Simulation summary

Crystal & Symmetry & Functional & Remark & Formation enthalpy [eV atom⁻¹] \\
\hline
Sc$_{4}$Sb$_{2}$PSe & P4/mmm, no. 123 & r2SCAN+rVV10 & doubtful: it includes the strain energy of another functional's geometry & -1.40 \\